DFT results

[r2SCAN+rVV10] LaS(100) [Fm-3m] grown on ScSb(100) [Fm-3m]: work of separation = 1.47 J/m², shortest distance across = 2.78 Å, contact potential = -2.25 eV
[r2SCAN+rVV10] Fm-3m Th(110) on P63/mcm Y5Si3(10-10): work of separation = 2.57 J/m², shortest distance across = 3.01 Å, contact potential = 0.160 eV
[r2SCAN+rVV10] Ir2Si(001) [Pnma] grown on ThTe(110) [Pm-3m]: work of separation = 3.43 J/m², shortest distance across = 2.66 Å, contact potential = 2.36 eV
[r2SCAN+rVV10] InP(111)B [F-43m] grown on Ga2O3(0001) [R-3c]: work of separation = 1.29 J/m², shortest distance across = 2.08 Å, interface dipole = -0.670 eV